First-principles data

formula; space group; case; functional; remark; result; measured
Ni2SbTe2; No. 194; -; rev-vdW-DF2; -; density of states within about 0.4 eV of the Fermi level 0.540 states/eV per atom; -
SiC; No. 156; N at the C position (site 4 of 5), 1 in 20; PBEsol; -; "lattice constant a 3.076 Å; lattice constant c 12.57 Å; mean distance from the doped site to its 4 nearest neighbours 1.916 Å; change in volume per atom -0.540 %"; -
Ge2Si; No. 156; neutral Si-on-Ge antisite defect (site 8 of 8), 36-atom cell; PBEsol; -; "calculated widest gap near the Fermi level 0.421 eV; calculated gap between filled and empty levels 0.421 eV"; -
Ga2Al2As3Sb; No. 160; -; PET-OMat-S (machine-learned potential); -; "elastic constant C44 31.79 GPa; Poisson's ratio (Hill average) 0.243; Vickers hardness (empirical estimate) 5.304 GPa; longitudinal speed of sound in a polycrystal 4.833 km/s; transverse speed of sound in a polycrystal 2.816 km/s; elastic Debye temperature 316.8 K"; -
Fe2SbAsS2; No. 2; -; WC; -; mean electron effective mass 1.30 electron masses; -
PbSnSTe (100) surface; No. 59; 4.4 Å film; r2SCAN; -; ionization potential 4.48 eV; -
CsSb2Se4; P-1; neutral Se-on-Sb antisite (3-fold site), 28-atom cell; PBEsol; -; "mean outward shift of the defect site's first shell of neighbours 0.013 Å; largest shift of a host atom 0.760 Å"; -
orthorhombic tridymite (SiO2); No. 20; (110)-oriented surface, 4.4 Å film; r2SCAN; -; ionization potential 8.76 eV; SiO2 (amorphous): ionisation energy = 9.4 eV
Mg3HgS2Se2; No. 25; neutral Se-on-Hg antisite defect, 32-atom cell; HSE06@PBE; -; "calculated widest gap near the Fermi level 2.136 eV; calculated gap between filled and empty levels 2.136 eV"; -
Al2CO; No. 46; As at the O position (site 2 of 2), 1 in 8; vdW-DF2; doubtful; "net spin moment of the cell 0.000 μB; largest spin moment on one atom 0.000 μB"; -
epsilon-Fe3N; -; -; PBE; -; "lattice constant a 4.656 Å; lattice constant c 4.313 Å"; a = 2.7 Å (hexagonal, hcp iron subcell)
HfPtS4; P2/m; sheet, 1 layer; LDA; doubtful: the cell's symmetry or starting geometry may have kept it from a lower structure; electron affinity 5.49 eV; -
ZrTiS3Se; No. 156; Cl at the Se position, 1 in 4; HSE06; doubtful; "calculated widest gap near the Fermi level 0.619 eV; net spin moment of the cell 1 μB; largest spin moment on one atom 0.321 μB"; -
VW2Si3Ge3; Cm; -; PBE; -; formation energy -0.16 eV per atom; -
beta-Ge3N4; P63/m; (0001) surface, 6.2 Å film; PBEsol; -; ionization potential 6.29 eV; -
CdO; -; sheet; PBEsol; -; work function 4.41 eV; -
Pb5S3SeTe (11-20) surface; No. 160; 4.3 Å film; PW91; -; ionization potential 4.68 eV; -
Zn4SSeTe2; No. 8; neutral Zn-on-S antisite defect, 32-atom cell, from the pure elements; PBE; -; formation energy 3.78 eV; -
barium lead hydride BaPbH6; No. 166; (11-20)-oriented surface, 7.2 Å film; PET-OMat-S (machine-learned potential); -; surface energy 0.15 J/m²; -
zirconium titanium vanadium silicide ZrTiV2Si8; No. 21; -; WC; doubtful: it includes the strain energy of another functional's geometry; energy of mixing from TiVSi4 and ZrVSi4 in the F222 structure 3.551 meV/atom; -
zirconium oxide ZrO2; No. 137; (100)-oriented surface, 5.4 Å film; r2SCAN; -; ionization potential 5.18 eV; -
GeSi2C2Sn; P3m1; (11-20) surface, 5.2 Å film; SevenNet-0 (machine-learned potential); -; surface energy 0.57 J/m²; -
oP10-FeB4; -; -; PBE; doubtful: it includes the strain energy of another functional's geometry; formation energy -0.17 eV per atom; -
ordered In0.5Ga0.5Se; No. 156; two-dimensional (2D) nanosheet, 1 layer; PBE+D3(BJ); -; "mean distance to the nearest neighbour 2.573 Å; height between the outermost atoms 5.133 Å; lattice constant a 3.891 Å"; -
Ga3Sc2AlN6; P31m; (10-10) surface, 14.8 Å film; PBEsol; -; surface energy 1.55 J/m²; -
ordered In0.8Ga0.2As; No. 8; neutral In-site vacancy (site 2 of 4), 30-atom cell; PBEsol; doubtful: the moment doesn't fit the electron count, so bands are partly filled on this k-mesh; "net spin moment of the cell 0.717 μB; largest spin moment on one atom 0.059 μB"; -
HfTiGe2Si2 (100) surface; No. 5; 6.5 Å film; MACE-MPA-0 (machine-learned potential); -; surface energy 1.46 J/m²; -
yttrium chloride YCl3; No. 12; -; HSE06@PBE; -; calculated band gap 6.05 eV; -
MgZnHf4N6I2; No. 139; -; PET-OMat-S (machine-learned potential); -; "transverse speed of sound in a polycrystal 2.530 km/s; elastic Debye temperature 339.2 K"; -
La2Cu2In intermetallic; No. 127; (101)-oriented surface, 5.3 Å film; PBE; -; calculated band gap 0.00 eV; -
potassium niobium sulfide KNbS2; No. 194; (11-20)-oriented surface, 3.4 Å film; MACE-MPA-0 (machine-learned potential); -; surface energy 0.67 J/m²; -
indium gallium aluminum phosphide InGa2Al3P6; No. 8; -; GFN1-xTB (tight binding); -; bulk modulus 70 GPa; -